NbCoB2 (Pnma, No. 62) was studied in r2SCAN, where its shear modulus of elasticity equals 184 GPa and its Young modulus equals 453 GPa.
Hf2Ta2N3 (R-3m, No. 166) (spin polarization neglected) was studied in r2SCAN, where its shear modulus of elasticity equals 133 GPa and its Young modulus equals 346 GPa.
Within r2SCAN, YRhSi (P-62m, No. 189) is found to have a shear modulus of elasticity of 71 GPa and a Young modulus of 181 GPa.
Cs2Pb3S4 (C2/c, No. 15) was studied in r2SCAN+rVV10, where its shear modulus of elasticity equals 10 GPa and its Young modulus equals 24 GPa.
PtF2 (Immm) was studied in r2SCAN+rVV10, where its shear modulus of elasticity equals 34 GPa and its Young modulus equals 90 GPa.
Within r2SCAN+rVV10, Ti3W2O11Cl2 (P-1) is found to have a shear modulus of elasticity of 36 GPa and a Young modulus of 89 GPa.
Within PBE, CeScS2 (P-3m1) is found to have a shear modulus of elasticity of 53 GPa and a Young modulus of 130 GPa.
zavaritskite (bismuthyl fluoride) was studied in r2SCAN+rVV10, where its shear modulus of elasticity equals 35 GPa and its Young modulus equals 94 GPa.
Within r2SCAN+rVV10, Sn9Si16O30S20 (C2, No. 5) is found to have a shear modulus of elasticity of 16.8 GPa and a Young modulus of 43.1 GPa.
Ti6BiSb (F4132, No. 210) was studied in PBE, where its shear modulus of elasticity equals 34 GPa and its Young modulus equals 92 GPa.
Within PBE, NaMoReO6 (P4/nmm, No. 129) is found to have a shear modulus of elasticity of 113 GPa and a Young modulus of 289 GPa.
GdTiSi (P4/nmm, No. 129) was studied in r2SCAN, where its shear modulus of elasticity equals 55.5 GPa and its Young modulus equals 137 GPa.
Within r2SCAN+rVV10, TlHgF2 (I4/mmm, No. 139) is found to have a shear modulus of elasticity of 14 GPa and a Young modulus of 35 GPa.
κ-Co3AlC was studied in r2SCAN, where its shear modulus of elasticity equals 122 GPa and its Young modulus equals 310 GPa.
Within r2SCAN, VW4C4N (P3m1, No. 156) is found to have a shear modulus of elasticity of 276 GPa and a Young modulus of 669 GPa.
Within r2SCAN, CaPbSiO5 (P-1) is found to have a shear modulus of elasticity of 53 GPa and a Young modulus of 136 GPa.
CsNbMo2S6 (Amm2) was studied in r2SCAN+rVV10, where its shear modulus of elasticity equals 19 GPa and its Young modulus equals 48 GPa.
RuIr2S4 (C2/m) was studied in r2SCAN, where its shear modulus of elasticity equals 45.6 GPa and its Young modulus equals 124 GPa.
Eu3Y3O2N4 (P4/mmm) was studied in r2SCAN, where its shear modulus of elasticity equals 93 GPa and its Young modulus equals 227 GPa.
Within r2SCAN+rVV10, TiO2 (titanium(IV) oxide) (Pmmn, No. 59) is found to have a shear modulus of elasticity of 59 GPa and a Young modulus of 145 GPa. In experiments on TiO2 (rutile, P42/mnm), the shear modulus is 108.1 GPa (isotropic polycrystalline average). In experiments on TiO2 (tetragonal), the Young's modulus is 280 GPa.
W2FeCoSi2 (Ama2, No. 40) was studied in r2SCAN, where its shear modulus of elasticity equals 149.9 GPa and its Young modulus equals 378 GPa.
Within PBE, TmCoIn5 (P4/mmm, No. 123) is found to have a shear modulus of elasticity of 33.1 GPa and a Young modulus of 85 GPa.
Cd5Zn3Se4S4 (P-4, No. 81) was studied in r2SCAN, where its shear modulus of elasticity equals 21 GPa and its Young modulus equals 56 GPa.
Pb3Zr2S3 (P-6m2, No. 187) (spin polarization neglected) was studied in r2SCAN, where its shear modulus of elasticity equals 16.3 GPa and its Young modulus equals 44.9 GPa.
Within r2SCAN, Pd6GeSi2 (P-62m, No. 189) is found to have a shear modulus of elasticity of 41 GPa and a Young modulus of 113 GPa.
Within PBE, Mo3Ir (Pm-3n, No. 223) is found to have a shear modulus of elasticity of 110 GPa and a Young modulus of 292 GPa.
Gd2CuAuGe2 (Pmn21) was studied in r2SCAN, where its shear modulus of elasticity equals 46 GPa and its Young modulus equals 117 GPa.
Within r2SCAN+U, Mg4NiO5 (R-3m) is found to have a shear modulus of elasticity of 129 GPa and a Young modulus of 312 GPa.
CsCeS2 (R-3m, No. 166) was studied in r2SCAN, where its shear modulus of elasticity equals 22 GPa and its Young modulus equals 56 GPa.
Ca2Pd2Al (C2/c, No. 15) was studied in r2SCAN, where its shear modulus of elasticity equals 31 GPa and its Young modulus equals 80 GPa.
Tc2RuPd (P63/mmc, No. 194) was studied in r2SCAN, where its shear modulus of elasticity equals 113 GPa and its Young modulus equals 299 GPa.
Within r2SCAN, Ca2Ni4GaSi3 (P4mm, No. 99) is found to have a shear modulus of elasticity of 52 GPa and a Young modulus of 134 GPa.